Calculated properties

Calculations on a Zn atom (bonded to 4 O; 3.70 Å from the defect) at an O vacancy with one H 3.6 Å away (charge -1; as H on metal; the missing O was bonded to 4 Zn; the metals nearest to the vacant site are Zn at 1.6 Å, In at 1.6 Å, Zn at 1.9 Å, Zn at 3.3 Å and Zn at 3.5 Å) in amorphous In-Ga-Zn oxide (In:Ga:Zn = 1:3:6) with DFT-r2SCAN (remark: not checked against measurements; a learned potential made the glass; metals trap two of the electrons, and in HSE06 such forms are almost never as stable as charge +1; without the cell's charged background, about 0.2 eV higher per unit of positive charge; with the core hole its sign may differ) yield an initial-state ΔBE(Zn 1s) vs. the Zn mean in the defect-free film of -0.01 eV and an initial-state zinc 1s core-electron binding energy minus that of the same atom without the defect of 0.05 eV. With DFT-r2SCAN, we obtain for a Zn atom (bonded to 4 O; 2.54 Å from the defect) at an O vacancy with one H 2.0 Å away (charge -1; as H on metal; the missing O was bonded to 1 In and 3 Zn; the metals nearest to the vacant site are In at 1.6 Å, Zn at 1.9 Å, Zn at 2.1 Å, Zn at 2.6 Å and Zn at 3.3 Å) in In-Zn-O in the amorphous phase (In:Zn at. ratio 1:1) (remark: not checked against measurements; a learned potential made the glass; it may ionize in a larger cell; metals trap two of the electrons, and in HSE06 such forms are almost never as stable as charge +1; without the cell's charged background, about 0.2 eV higher per unit of positive charge; with the core hole its sign may differ) an initial-state ΔBE(Zn 1s) vs. the Zn mean in the defect-free film of -0.02 eV and an initial-state zinc 1s core-electron binding energy minus that of the same atom without the defect of 0.07 eV. With DFT-r2SCAN, we obtain for a Zn atom (neighbours O at 1.99, 2.00 and 2.01 Å; H at 1.61 Å; nearest metal Zn at 3.05 Å; 1.61 Å from the defect) at interstitial H (charge -1; as H on metal; nearest metals Zn at 1.6 Å, Zn at 1.8 Å, Zn at 2.5 Å, In at 2.9 Å and Zn at 3.3 Å) in In-Zn-O in the amorphous phase (In:Zn at. ratio 1:2) (remark: not checked against measurements; a learned potential made the glass; usually not the lowest form at this charge; without the cell's charged background, about 0.2 eV higher per unit of positive charge; with the core hole its sign may differ) an initial-state ΔBE(Zn 1s) vs. the Zn mean in the defect-free film of 0.27 eV and an initial-state zinc 1s core-electron binding energy minus that of the same atom without the defect of 0.52 eV. Calculations on a Zn atom (bonded to 5 O; to 4 O without the defect; 2.69 Å from the defect) at interstitial H (charge -1; as a hydroxyl; nearest metals Zn at 2.4 Å, Zn at 2.7 Å, Zn at 2.7 Å, In at 2.8 Å and In at 2.9 Å) in amorphous In-Zn oxide (In:Zn = 2:1) with DFT-r2SCAN (remark: not checked against measurements; a learned potential made the glass; it may ionize in a larger cell; metals trap two of the electrons, and in HSE06 such forms are almost never as stable as charge +1; includes a lasting rearrangement of the glass; without the cell's charged background, about 0.2 eV higher per unit of positive charge; with the core hole its sign may differ) yield an initial-state ΔBE(Zn 1s) vs. the Zn mean in the defect-free film of -0.54 eV and an initial-state zinc 1s core-electron binding energy minus that of the same atom without the defect of -0.40 eV. Calculations on a Zn atom (bonded to 4 O; 3.68 Å from the defect) at an O vacancy (charge +2; the missing O was bonded to 1 Ga and 3 Zn; nearest metals Ga at 2.1 Å, Zn at 2.3 Å, Zn at 2.4 Å, Zn at 2.5 Å and Zn at 3.2 Å) in Ga-Zn-O in the amorphous phase (Ga:Zn at. ratio 1:2) with DFT-r2SCAN (remark: not checked against measurements; a learned potential made the glass; without the cell's charged background, about 0.2 eV higher per unit of positive charge; with the core hole its sign may differ) yield an initial-state ΔBE(Zn 1s) vs. the Zn mean in the defect-free film of 0.65 eV and an initial-state zinc 1s core-electron binding energy minus that of the same atom without the defect of 0.56 eV. With DFT-r2SCAN, we obtain for a Zn atom (bonded to 4 O; 3.65 Å from the defect) at interstitial H (charge +1; as a hydroxyl; nearest metals Zn at 2.3 Å, In at 2.5 Å, In at 2.5 Å, In at 2.7 Å and In at 2.8 Å) in In-Zn-O in the amorphous phase (In:Zn at. ratio 1:3) (remark: not checked against measurements; a learned potential made the glass; without the cell's charged background, about 0.2 eV higher per unit of positive charge; with the core hole its sign may differ) an initial-state ΔBE(Zn 1s) vs. the Zn mean in the defect-free film of -0.14 eV and an initial-state zinc 1s core-electron binding energy minus that of the same atom without the defect of 0.02 eV. With DFT-r2SCAN, we obtain for a Zn atom (bonded to 5 O; to 4 O without the defect; 2.95 Å from the defect) at an O vacancy holding two H (charge +2; as one H on metal and a hydroxyl; the missing O was bonded to 1 Ga and 3 Zn; nearest metals Ga at 1.7 Å, Zn at 2.1 Å, Zn at 2.1 Å, Zn at 2.3 Å and Zn at 3.4 Å) in Ga-Zn-O in the amorphous phase (Ga:Zn at. ratio 1:5) (remark: not checked against measurements; a learned potential made the glass; without the cell's charged background, about 0.2 eV higher per unit of positive charge; with the core hole its sign may differ) an initial-state ΔBE(Zn 1s) vs. the Zn mean in the defect-free film of -0.10 eV and an initial-state zinc 1s core-electron binding energy minus that of the same atom without the defect of -0.14 eV. Calculations on a Zn atom (bonded to 4 O; 3.42 Å from the defect) at interstitial H (charge -1; as H on metal; nearest metals In at 1.8 Å, In at 1.9 Å, Zn at 2.7 Å, Zn at 3.4 Å and In at 3.4 Å) in In-Ga-Zn oxide (amorphous, 5:1:3 metal atomic ratio) with DFT-r2SCAN (remark: not checked against measurements; a learned potential made the glass; usually not the lowest form at this charge; includes a lasting rearrangement of the glass; without the cell's charged background, about 0.2 eV higher per unit of positive charge; with the core hole its sign may differ) yield an initial-state ΔBE(Zn 1s) vs. the Zn mean in the defect-free film of 0.04 eV and an initial-state zinc 1s core-electron binding energy minus that of the same atom without the defect of -0.29 eV. With DFT-r2SCAN, we obtain for a Zn atom (bonded to 4 O; 3.37 Å from the defect) at an O vacancy (charge 0; the missing O was bonded to 3 Zn; nearest metals Zn at 1.6 Å, Zn at 1.7 Å, Zn at 2.1 Å, Zn at 3.0 Å and Zn at 3.0 Å) in In-Ga-Zn oxide (amorphous, 1:1:4 metal atomic ratio) (remark: not checked against measurements; a learned potential made the glass; with the core hole its sign may differ) an initial-state ΔBE(Zn 1s) vs. the Zn mean in the defect-free film of -0.05 eV and an initial-state zinc 1s core-electron binding energy minus that of the same atom without the defect of 0.08 eV. With DFT-r2SCAN, we obtain for a Zn atom (bonded to 4 O; 3.70 Å from the defect) at an O vacancy with one H 2.8 Å away (charge -1; as H on metal; the missing O was bonded to 2 Ga and 1 Zn; the metals nearest to the vacant site are Ga at 1.5 Å, Zn at 1.9 Å, Ga at 2.1 Å, Zn at 3.3 Å and Ga at 3.4 Å) in Ga-Zn-O in the amorphous phase (Ga:Zn at. ratio 1:1) (remark: not checked against measurements; a learned potential made the glass; metals trap two of the electrons; without the cell's charged background, about 0.2 eV higher per unit of positive charge; with the core hole its sign may differ) an initial-state ΔBE(Zn 1s) vs. the Zn mean in the defect-free film of 0.01 eV and an initial-state zinc 1s core-electron binding energy minus that of the same atom without the defect of -0.12 eV. Calculations on a Zn atom (with a share of the trapped electrons; neighbours O at 1.94, 2.04 and 2.06 Å; nearest metal Zn at 2.44 Å; 4.71 Å from the defect) at interstitial H (charge -1; as a hydroxyl; nearest metals Zn at 2.6 Å, In at 2.6 Å, In at 2.9 Å, In at 2.9 Å and In at 3.0 Å) in In-Ga-Zn oxide (amorphous, 2:1:2 metal atomic ratio) with DFT-r2SCAN (remark: not checked against measurements; a learned potential made the glass; it may ionize in a larger cell; metals trap two of the electrons, and in HSE06 such forms are almost never as stable as charge +1; without the cell's charged background, about 0.2 eV higher per unit of positive charge; with the core hole its sign may differ) yield an initial-state ΔBE(Zn 1s) vs. the Zn mean in the defect-free film of 0.64 eV and an initial-state zinc 1s core-electron binding energy minus that of the same atom without the defect of 0.39 eV. With DFT-r2SCAN, we obtain for a Zn atom (bonded to 4 O; 3.67 Å from the defect) at an O vacancy holding one H (charge -1; as H on metal; the missing O was bonded to 1 In, 1 Ga and 1 Zn; nearest metals Zn at 2.2 Å, Ga at 2.2 Å, In at 2.5 Å, Ga at 2.8 Å and Zn at 3.1 Å) in amorphous In-Ga-Zn oxide (In:Ga:Zn = 1:4:1) (remark: not checked against measurements; a learned potential made the glass; it may ionize in a larger cell; metals trap two of the electrons, and in HSE06 such forms are almost never as stable as charge +1; without the cell's charged background, about 0.2 eV higher per unit of positive charge; with the core hole its sign may differ) an initial-state ΔBE(Zn 1s) vs. the Zn mean in the defect-free film of -0.04 eV and an initial-state zinc 1s core-electron binding energy minus that of the same atom without the defect of 0.03 eV. With DFT-r2SCAN, we obtain for a Zn atom (neighbours O at 1.90, 1.95, 1.97 and 2.04 Å; nearest metal Zn at 2.68 Å) in In-Zn-O in the amorphous phase (In:Zn at. ratio 1:5) (defect-free, melt-quenched sample 6) (remark: not checked against measurements; a learned potential made the glass) an initial-state ΔBE(Zn 1s) vs. the Zn mean in the defect-free film of -0.11 eV. With DFT-r2SCAN, we obtain for a Zn atom (bonded to 4 O; 2.71 Å from the defect) at an O vacancy (charge 0; the missing O was bonded to 2 In and 1 Zn; nearest metals Zn at 1.7 Å, In at 2.1 Å, In at 2.5 Å, Zn at 2.7 Å and In at 3.0 Å) in In-Zn-O in the amorphous phase (In:Zn at. ratio 5:1) (remark: not checked against measurements; a learned potential made the glass; it may ionize in a larger cell; with the core hole its sign may differ) an initial-state ΔBE(Zn 1s) vs. the Zn mean in the defect-free film of 0.37 eV and an initial-state zinc 1s core-electron binding energy minus that of the same atom without the defect of 0.48 eV. With DFT-r2SCAN, we obtain for a Zn atom (with a share of the trapped electrons; neighbours O at 1.97, 2.03 and 2.08 Å; nearest metal Zn at 2.42 Å; 1.64 Å from the defect) at an O vacancy with one H 2.4 Å away (charge -1; as H on metal; the missing O was bonded to 1 In, 1 Ga and 2 Zn; the metals nearest to the vacant site are Zn at 1.5 Å, Zn at 1.6 Å, In at 2.0 Å, Ga at 3.0 Å and Ga at 3.6 Å) in amorphous In-Ga-Zn oxide (In:Ga:Zn = 1:1:2) (remark: not checked against measurements; a learned potential made the glass; it may ionize in a larger cell; metals trap two of the electrons, and in HSE06 such forms are almost never as stable as charge +1; includes a lasting rearrangement of the glass; without the cell's charged background, about 0.2 eV higher per unit of positive charge; with the core hole its sign may differ) an initial-state ΔBE(Zn 1s) vs. the Zn mean in the defect-free film of 0.38 eV and an initial-state zinc 1s core-electron binding energy minus that of the same atom without the defect of 0.43 eV. Calculations on a Zn atom (bonded to 4 O; 2.80 Å from the defect) at an O vacancy (charge +2; the missing O was bonded to 2 Ga and 2 Zn; nearest metals Ga at 2.2 Å, Zn at 2.4 Å, Ga at 2.4 Å, Zn at 2.7 Å and Zn at 2.8 Å) in amorphous Ga-Zn oxide (Ga:Zn = 2:1) with DFT-r2SCAN (remark: not checked against measurements; a learned potential made the glass; without the cell's charged background, about 0.2 eV higher per unit of positive charge; with the core hole its sign may differ) yield an initial-state ΔBE(Zn 1s) vs. the Zn mean in the defect-free film of -0.18 eV and an initial-state zinc 1s core-electron binding energy minus that of the same atom without the defect of -0.12 eV.